At the DFT (PBEsol) level, a neutral O interstitial in L12 CrPd3 (Pm-3m) (32-atom cell) shows a mean density of states in a window of roughly ±0.4 eV centred on E_F of 1.131 states/eV per atom, a total magnetic moment per cell of 0.012 μ_B and a largest on-site spin moment of 2.962 μ_B.
At the r2SCAN meta-GGA level, the (10-11) surface of RuNi2Cu2 (R-3m) (8.8 Å film) shows a mean NN distance of 2.451 angstrom, a separation of the film's two opposite outermost atomic planes of 8.073 angstrom and a minimum nearest-neighbour distance of 2.430 angstrom.
According to MS1, a neutral Si vacancy in MgZrSi2O7 (C2) (33-atom cell) has a total magnetic moment per cell of 4 μ_B and a largest on-site spin moment of 0.737 μ_B.
At the vdW-DF-C09 level, vanadium incorporated on the Hf sublattice (next to 2 S and 4 Se) in a sheet of Zr₃Hf₂S₇Se₃ (substitution level 1/4) (remark: doubtful: it includes the strain energy of another functional's geometry) shows a ΔE_sub of 2.7 eV.
At the r2SCAN meta-GGA level, Pt₄V (I4/m) shows a mean density of states in a window of roughly ±0.2 eV centred on E_F of 1.147 states/eV per atom.
At the mBEEF level, Sb substituting for Ag in Ba2AgO3 (Immm) (1 in 5) shows a mean density of states in a window of roughly ±0.4 eV centred on E_F of 0.108 states/eV per atom.
According to r2SCAN meta-GGA, the (1 1 0) face of CuPdHf₂ (P4/mmm) (film 6.9 angstroms in thickness) has a mean NN distance of 2.755 angstrom, a separation of the film's two opposite outermost atomic planes of 4.666 angstrom and a minimum nearest-neighbour distance of 2.678 angstrom.
At the PET-OMAD-S (machine-learned potential) level, Zr₃Te₂Se (R32) shows an average volume per atom of 22 Å^3/atom.
According to r2SCAN meta-GGA, As substituting for P (3-fold site) in Sr3Ag2Zn2P4 (P-3m1) (1 in 12) has a ΔE_sub of 0.0 eV.
At the GAM level, AlAg₂TeSe₄ (P1) shows a mean density of states in a window of roughly ±0.4 eV centred on E_F of 0.370 states/eV per atom.
At the DFT (PBEsol) level, Ru incorporated on the Mn sublattice in Ga₄Mn (R3̄m) (substitution level 1/6) shows a mean density of states in a window of roughly ±0.4 eV centred on E_F of 0.460 states/eV per atom, a DOS spin polarization near E_F of 8.87 %, a total magnetic moment per cell of 0.234 μ_B and a largest on-site spin moment of 1.260 μ_B.
According to DFT (PBEsol), the (112̄0) face of Cu₂Co₅ (R3̄m) (film 4.9 angstroms in thickness) has a mean density of states in a window of roughly ±0.2 eV centred on E_F of 0.955 states/eV per atom, a DOS spin polarization near E_F of -60.48 % and a largest on-site spin moment of 1.847 μ_B.